Calculations on PrClF₂ (P2₁/m) with r2SCAN+rVV10 yield a shear modulus of 26 GPa and a Young's modulus of 67 GPa. With DFT (PBEsol), we obtain for the strontium silver arsenide Sr₄Ag₃As₄ (P6₃/mmc) a net magnetic moment of 0.00 μB per atom. With r2SCAN meta-GGA, we obtain for Y₅Sn₄ intermetallic (Pnma) a formation energy of -0.89 eV per atom. With r2SCAN meta-GGA, we obtain for Li6Mg6In6Te17Se (P1) a formation energy of -0.88 eV per atom. Calculations on ZnTiN2 (Pna21) with r2SCAN+rVV10 yield a bulk modulus of 174 GPa. Calculations on GdScO3 (Pnma) with r2SCAN meta-GGA yield a formation energy of -3.80 eV per atom. With r2SCAN meta-GGA, we obtain for a (101̄4)-oriented surface of Ti₃Mo₂Ru₂ intermetallic (R3̄m) a surface energy of 2.91 J/m². With r2SCAN+rVV10, we obtain for the barium hafnium sulfide Ba₇Hf₈S₂₃ (Pc) a calculated band gap of 0.00 eV. Calculations on the beryllium aluminum tantalum oxide BeAl₇Ta₁₆O₄₈ (Cmmm) with r2SCAN meta-GGA yield a largest atomic moment of 0.18 μB and a magnetisation of 0.02 T. With r2SCAN+rVV10, we obtain for Ag2Te (P212121) a formation energy of -0.08 eV per atom. Measurements on Ag2Te (P21/c) find a formation enthalpy of -37.2 kJ/mol (298 K). Calculations on Pd₆SiAs(210) surface (Pmc2₁) with r2SCAN meta-GGA yield a surface energy of 1.29 J/m². With r2SCAN+rVV10, against HSE06's band edges, we obtain for substitutional cadmium on the indium site in In₂TeS₄ (I4/m) a defect's deepest level, from the nearer band edge of 0.52 eV, a defect's acceptor level, above the valence-band top of 0.52 eV, a defect's classical barrier to capture of 0.65 eV and a peak energy of the acceptor's emission of 1.26 eV.